DFT results

With DFT-r2SCAN, we obtain for Ni2GeP(1 0 1) surface [Pbcm] (non-spin-polarized) a workfunction of 5.0 eV.

Calculations on cadmium carbodiimide(01-12) surface [R-3m] with DFT-r2SCAN yield an E_surf of 0.4 J/m².

Calculations on Ga2VO4 [P4_122] with r2SCAN+U+rVV10 yield a magnetic moment per atom of 0.0 μB per atom.

Calculations on LaBi2O4Br [P2_1/c] with DFT-r2SCAN yield an average volume per atom of 19 Å³ per atom.

With r2SCAN+rVV10, we obtain for LaBiF6 [Amm2] a magnetic moment per atom of 0.0 μB per atom.

Calculations on BaPd3P2(1 0 -1) surface [C2/m] with DFT-r2SCAN yield an E_surf of 0.9 J/m².

Calculations on MgAl2Se4 [I-4] with r2SCAN+rVV10 yield a shear modulus of 21 GPa and a tensile modulus of 55 GPa.

Calculations on Cs2LiSbCl6(1 1 1) surface [Fm-3m] with DFT-r2SCAN (remark: may be polar) yield an E_surf of 0.3 J/m².

With DFT-r2SCAN, we obtain for Co4Pd3(1 0 5) surface [I4/mmm] an E_surf of 1.9 J/m².

With r2SCAN+rVV10, we obtain for chalcopyrite CdSnSb2 a magnetic moment per atom of 0.0 μB per atom.

With DFT-r2SCAN, we obtain for Fe13Ir3 [P4/mmm] a magnetic moment per atom of 2.4 μB per atom.

Experiment gives PdTe (P63/mmc) a density of 9.18 g/cm³ (kotulskite, nickeline type) and a cohesive energy of 626 kJ/mol (heats of formation). With DFT-r2SCAN, we obtain for kotulskite (palladium monotelluride) [P6_3/mmc] a mass density of 8.94 g/cm³, a signed distance to the hull of all other phases (positive above) of 23 meV/atom, a cohesive energy (E_coh) of 3.54 eV per atom and a DOS(EF) of 0.53 per eV per atom.

With DFT-r2SCAN, we obtain for the (001) surface of Ba3Ti2O6 [I4/mmm] an E_surf of 0.3 J/m².

Calculations on Zr2Ir [I4/mcm] (double counting: fixed, bands: pbesol, kelvin: 600) with PBEsol+DMFT at 600 K with a fixed double counting yield a percentage of magnetic-ion-derived states at the poorer edge of the DMFT gap Eg, reported as 0 if Eg is zero or set by a wide band of 0.00 %.

Experiment gives CuNbO3 (C2/m) a band gap of 2.0 eV (monoclinic). With HSE06, with r2SCAN's spin-orbit correction, we obtain for CuNbO3 [C2/m] a computed cell absorber Eg of 2.20 eV.

Calculations on CaCoN [P4_2/mmc] with DFT-r2SCAN yield an average volume per atom of 15 Å³ per atom.